Calculated properties

[r²SCAN] amorphous InGaZnO4, O atom (bonded to 1 In, 1 Ga and 2 Zn; to 1 In, 1 Ga and 1 Zn without the defect; 2.54 Å from the defect) at interstitial H (charge -1; as H on metal; nearest metals Zn at 1.6 Å, Ga at 1.7 Å, Zn at 3.0 Å, Zn at 3.2 Å and Ga at 3.3 Å) (remark: such values missed their lab check; a learned potential made the glass; usually not the lowest form at this charge): NQCC C_Q for ¹⁷O = 3.50 MHz, EFG tensor asymmetry = 0.08
[LAK on r2SCAN geometries] amorphous Ga-Zn oxide (Ga:Zn = 2:1), O atom (bonded to 2 Ga and 1 Zn; to 1 Ga and 2 Zn without the defect; 3.31 Å from the defect) at interstitial H (charge -1; as a hydroxyl; nearest metals Zn at 2.4 Å, Zn at 2.5 Å, Zn at 2.6 Å, Zn at 2.8 Å and Ga at 2.8 Å) (remark: such values missed their lab check; a learned potential made the glass; metals trap two of the electrons, and in HSE06 such forms are almost never as stable as charge +1; includes a lasting rearrangement of the glass): NQCC C_Q for ¹⁷O = 4.70 MHz
[HSE06 on r2SCAN geometries] amorphous In-Ga-Zn oxide (In:Ga:Zn = 1:1:4), O atom (bonded to 1 Ga and 2 Zn; to 1 Ga and 3 Zn without the defect; 3.51 Å from the defect) at an O vacancy holding one H (charge -1; as H on metal; the missing O was bonded to 4 Zn; nearest metals Zn at 1.5 Å, Zn at 1.7 Å, In at 2.1 Å, Zn at 2.7 Å and Zn at 3.3 Å) (remark: such values missed their lab check; a learned potential made the glass; it may ionize in a larger cell; metals trap two of the electrons, and in HSE06 such forms are almost never as stable as charge +1): NQCC C_Q for ¹⁷O = 4.06 MHz
[HSE06 on r2SCAN geometries] amorphous In-Ga-Zn-O (In:Ga:Zn = 5:1:6), O atom (bonded to 1 In and 3 Zn; 2.92 Å from the defect) at an O vacancy holding one H (charge +1; as H on metal; the missing O was bonded to 2 In and 2 Zn; nearest metals Zn at 2.0 Å, In at 2.3 Å, Zn at 2.4 Å, In at 2.5 Å and Zn at 2.9 Å) (remark: such values missed their lab check; a learned potential made the glass): NQCC C_Q for ¹⁷O = 1.61 MHz
[LAK on r2SCAN geometries] amorphous In-Ga-Zn-O (In:Ga:Zn = 4:2:3), O atom (bonded to 1 Ga and 3 Zn; 3.26 Å from the defect) at interstitial H (charge +1; as a hydroxyl; nearest metals Zn at 2.3 Å, Zn at 2.4 Å, In at 2.7 Å, In at 2.8 Å and Ga at 2.9 Å) (remark: such values missed their lab check; a learned potential made the glass; the structure isn't a minimum in HSE06; includes a lasting rearrangement of the glass): NQCC C_Q for ¹⁷O = 3.27 MHz
[LAK on r2SCAN geometries] amorphous In-Ga-Zn-O (In:Ga:Zn = 1:3:2), O atom (bonded to 1 Ga and 3 Zn at 1.88 to 2.10 Å), quenched, defect-free, sample ID 5 (remark: such values missed their lab check; a learned potential made the glass): NQCC C_Q for ¹⁷O = 2.69 MHz
[HSE06 on r2SCAN geometries] amorphous In-Ga-Zn-O (In:Ga:Zn = 1:3:6), O atom (bonded to 1 In and 2 Zn at 1.89 to 2.05 Å), quenched, defect-free, sample ID 4 (remark: such values missed their lab check; a learned potential made the glass; the sign means little, as η is near 1): NQCC C_Q for ¹⁷O = -3.97 MHz
[r²SCAN] a-InZnO (In:Zn = 1:3), O atom (bonded to 4 Zn; to 1 In and 3 Zn without the defect; 3.52 Å from the defect) at an O vacancy (charge +2; the missing O was bonded to 2 In and 2 Zn; nearest metals In at 2.1 Å, Zn at 2.6 Å, Zn at 2.6 Å, In at 2.7 Å and Zn at 3.2 Å) (remark: such values missed their lab check; a learned potential made the glass; includes a lasting rearrangement of the glass): NQCC C_Q for ¹⁷O = -2.49 MHz, EFG tensor asymmetry = 0.28
[r²SCAN] glassy Ga2O3, O atom (bonded to 3 Ga; 3.25 Å from the defect) at interstitial H (charge +1; as a hydroxyl; nearest metals Ga at 2.2 Å, Ga at 2.3 Å, Ga at 2.6 Å, Ga at 2.9 Å and Ga at 2.9 Å) (remark: such values missed their lab check; a learned potential made the glass; includes a lasting rearrangement of the glass): NQCC C_Q for ¹⁷O = 5.37 MHz, EFG tensor asymmetry = 0.40
[r²SCAN] amorphous In-Zn oxide (In:Zn = 1:5), O atom (bonded to 4 Zn; 3.13 Å from the defect) at an O vacancy (charge +2; the missing O was bonded to 4 Zn; nearest metals Zn at 1.9 Å, Zn at 2.0 Å, Zn at 2.1 Å, Zn at 2.5 Å and Zn at 2.9 Å) (remark: such values missed their lab check; a learned potential made the glass): NQCC C_Q for ¹⁷O = -2.04 MHz, EFG tensor asymmetry = 0.61
[r²SCAN] amorphous In-Ga-Zn-O (In:Ga:Zn = 1:2:1), O atom (neighbours Ga at 1.87 Å (which has 5 O), Zn at 1.92 Å (4 O), In at 2.04 Å (5 O); 2.71 Å from the defect) at an O vacancy (charge 0; the missing O was bonded to 1 In and 2 Ga; nearest metals In at 1.6 Å, Ga at 1.7 Å, Ga at 2.1 Å, Ga at 3.5 Å and Ga at 3.7 Å) (remark: such values missed their lab check; a learned potential made the glass): NQCC C_Q for ¹⁷O = 5.25 MHz, EFG tensor asymmetry = 0.61
[r2SCAN with semicore states] amorphous In-Ga-Zn-O (In:Ga:Zn = 2:2:1), O atom (bonded to 2 In and 1 Ga at 1.79 to 2.27 Å), quenched, defect-free, sample ID 4 (remark: such values missed their lab check; a learned potential made the glass; the sign means little, as η is near 1): NQCC C_Q for ¹⁷O = 4.42 MHz
[r²SCAN] amorphous In-Ga-Zn-O (In:Ga:Zn = 2:1:3), O atom (bonded to 2 In and 1 Ga at 1.85 to 2.24 Å), quenched, defect-free, sample ID 2 (remark: such values missed their lab check; a learned potential made the glass): NQCC C_Q for ¹⁷O = 4.70 MHz, EFG tensor asymmetry = 0.62
[HSE06 on r2SCAN geometries] amorphous In-Ga-Zn-O (In:Ga:Zn = 3:1:2), O atom (bonded to 2 In and 1 Ga at 1.85 to 2.13 Å), quenched, defect-free, sample ID 4 (remark: such values missed their lab check; a learned potential made the glass): NQCC C_Q for ¹⁷O = 4.40 MHz
[r²SCAN] glassy In2O3, O atom (bonded to 3 In; 3.84 Å from the defect) at interstitial H (charge -1; as H on metal; nearest metals In at 2.0 Å, In at 2.0 Å, In at 2.6 Å, In at 2.8 Å and In at 3.4 Å) (remark: such values missed their lab check; a learned potential made the glass; usually not the lowest form at this charge): NQCC C_Q for ¹⁷O = 4.88 MHz, EFG tensor asymmetry = 0.70
[LAK on r2SCAN geometries] a-InGaO (In:Ga = 3:1), O atom (bonded to 2 In and 2 Ga at 1.85 to 2.38 Å), quenched, defect-free, sample ID 4 (remark: such values missed their lab check; a learned potential made the glass): NQCC C_Q for ¹⁷O = 2.91 MHz
[HSE06 on r2SCAN geometries] amorphous In-Ga-Zn oxide (In:Ga:Zn = 3:1:1), O atom (bonded to 1 In, 1 Ga and 2 Zn; 2.93 Å from the defect) at an O vacancy holding one H (charge -1; as H on metal; the missing O was bonded to 2 In and 2 Zn; nearest metals Ga at 1.6 Å, In at 1.6 Å, Zn at 2.1 Å, Ga at 3.2 Å and Zn at 3.4 Å) (remark: such values missed their lab check; a learned potential made the glass; it may ionize in a larger cell; metals trap two of the electrons, and in HSE06 such forms are almost never as stable as charge +1; the sign means little, as η is near 1): NQCC C_Q for ¹⁷O = 2.68 MHz
[HSE06 on r2SCAN geometries] amorphous In-Zn oxide (In:Zn = 2:1), O atom (bonded to 4 In at 2.11 to 2.22 Å), defect-free, quenched sample 2 (remark: such values missed their lab check; a learned potential made the glass): NQCC C_Q for ¹⁷O = -2.54 MHz
[HSE06 on r2SCAN geometries] a-GaZnO (Ga:Zn = 1:5), O atom (bonded to 1 Ga and 2 Zn; to 1 Ga and 3 Zn without the defect; 3.17 Å from the defect) at interstitial H (charge +1; as a hydroxyl; nearest metals Zn at 2.6 Å, Zn at 2.7 Å, Zn at 2.8 Å, Zn at 3.0 Å and Zn at 3.0 Å) (remark: such values missed their lab check; a learned potential made the glass; includes a lasting rearrangement of the glass): NQCC C_Q for ¹⁷O = 5.19 MHz
[LAK on r2SCAN geometries] amorphous In-Ga-Zn-O (In:Ga:Zn = 2:1:1), O atom (bonded to 4 In; 2.87 Å from the defect) at an O vacancy (charge 0; the missing O was bonded to 3 In and 1 Ga; nearest metals In at 1.8 Å, Ga at 1.9 Å, In at 2.6 Å, In at 3.4 Å and In at 3.6 Å) (remark: such values missed their lab check; a learned potential made the glass): NQCC C_Q for ¹⁷O = 2.50 MHz
[r²SCAN] amorphous In-Ga-Zn-O (In:Ga:Zn = 1:1:2), O atom (bonded to 1 In and 2 Ga at 1.85 to 2.13 Å), quenched, defect-free, sample ID 1 (remark: such values missed their lab check; a learned potential made the glass): NQCC C_Q for ¹⁷O = 5.32 MHz, EFG tensor asymmetry = 0.27